{"formula": "aqueous species Cu(C10H8N2)(H2O)2⁺", "case": "distorted tetrahedral, singlet, ligand bound by 2 ring N; ligand, in any protonation state: 2,2′-bipyridine", "xc": "ωB97M-V/SMD//B3LYP-D4 with no outer waters", "Wiberg bond order from Cu to the ligand's ring N": 0.15, "lowest Wiberg bond order from Cu to water": 0.10, "highest Wiberg bond order from Cu to water": 0.11}